According to r2SCAN+rVV10, ScInO$_2$Cl$_2$ (space group Pmm2) has a volume per atom of 18.9 Å3/atom.
At the HSE06 level, BaEuAsI (space group R3m) shows a calculated E$_g$^dir of 1.33 eV.
According to r2SCAN, ScMnRh$_2$ (space group Fm$\bar{3}$m) has a J$_s$ of 0.86 T and a DOS spin polarization at E$_F$ of 44 %.
At the r2SCAN level, Y$_4$Cu$_2$ZnAl (space group R$\bar{3}$m) shows a C11 of 117 GPa, a C12 of 50.3 GPa, a C13 of 40.1 GPa, a C33 of 126 GPa, a C44 of 32.2 GPa and a C14 of -9.2 GPa.